First-principles data

compound, space group, case, theory, remark, result
In2GaAlSb2P2, P1, -, LC-ωPBE, -, computed Eg 5.57 eV
CrGeF6, R-3, -, LDA, -, largest local magnetic moment (spin contribution) 3.728 μ_B
CsTl2I3, P-3m1, constrained to the CsK2I3 lattice, HSE06, without LO-TO splitting, highest phonon wavenumber at q = 0 (without LO–TO splitting) 77 cm⁻¹
HgZn3S2Se2, Amm2, -, r2SCAN, -, ΔEf -0.72 eV per atom
rocksaline MgMoN2, -, at a pressure of 6 GPa, HSE06, -, computed Eg 1.33 eV
Ca3Se2Te, P-3m1, at a pressure of 2 GPa, PET-OMAD-S (machine-learned potential), -, mean atomic volume 26.0 A^3/atom
Co2ZnSn, Fm-3m, -, HSE06, doubtful, bulk modulus B0 61 GPa
KYSe2, R-3m, -, HISS, -, mean atomic volume 29.0 A^3/atom